DFT results

We ran AM05 on Zn<sub>3</sub>CuNi<sub>2</sub> (space group P4/mmm) (biaxially strained by +1% in the (110) plane) and found that its electronic density of states near the Fermi level (within about 0.2 eV) is 0.354 states/eV per atom.

When Fe<sub>2</sub>CaP<sub>2</sub> (space group I4/mmm) is calculated with r²SCAN, the electronic density of states near the Fermi level (within about 0.2 eV) is 0.360 states/eV per atom.

We ran PBE on a sheet of VTiS<sub>4</sub> and found that its electronic density of states near the Fermi level (within about 0.2 eV) is 0.551 states/eV per atom and its spin polarization around the Fermi energy is 16.56 %.

When TaAs (space group P6<sub>3</sub>/mmc) is calculated with PBEsol, the electronic density of states near the Fermi level (within about 0.2 eV) is 0.288 states/eV per atom, the average band velocity magnitude at E<sub>F</sub> is 3.572 10⁵ m/s and the ΔE relative to I41md is 79.35 meV atom⁻¹.